First-principles data

| compound | space group | functional | DOS at the Fermi level [per eV per atom] |
|---|---|---|---|
| Y-Ir-Ag compound Y4Ir3Ag | R-3m, rhombohedral | DFT (r2SCAN) | 0.47 |
| Y-Sc-Mg compound YScMg | P4/nmm, tetragonal | DFT (r2SCAN) | 0.67 |
| Y-Pt-Al compound YPt2Al9 | I4_1/amd, tetragonal | DFT (r2SCAN) | 0.37 |
| palladium phosphide (Pd5P) | C2/m, monoclinic | DFT (r2SCAN) | 0.46 |
| samarium copper arsenide (Sm2Cu3As3) | Pnma, orthorhombic | DFT (r2SCAN) | 0.056 |
| nickel manganese selenide (NiMn2Se4) | Fd-3m, cubic | DFT (r2SCAN) | 0.48 |
| Ca-Y-Zn compound Ca2YZn2 | P4/mbm, tetragonal | DFT (r2SCAN) | 0.77 |
| Cu-Ga-Sn compound Cu4GaSn | Cmcm, orthorhombic | DFT (r2SCAN) | 0.29 |
| Y-Zr-Au compound YZrAu2 | Amm2, orthorhombic | DFT (r2SCAN) | 0.71 |
| Tl2Mn3Te6 | C2/m | r2SCAN+rVV10 | 0.39 |
| Sr-Ni-Zn-Ga compound Sr2NiZn6Ga | R-3m, rhombohedral | DFT (r2SCAN) | 0.44 |
| Ni-Rh compound Ni13Rh2 | P-1, triclinic | DFT (r2SCAN) | 1.01 |
| Pd-Pt-Al compound PdPt2Al2 | P4/mbm, tetragonal | DFT (r2SCAN) | 0.26 |
| Ag-Al compound Ag3Al5 | Amm2, orthorhombic | DFT (r2SCAN) | 0.31 |
| Y-Ni-Ir compound Y2NiIr | Amm2, orthorhombic | DFT (r2SCAN) | 0.59 |
| Y-Ag-Al compound YAg5Al7 | Imm2, orthorhombic | DFT (r2SCAN) | 0.24 |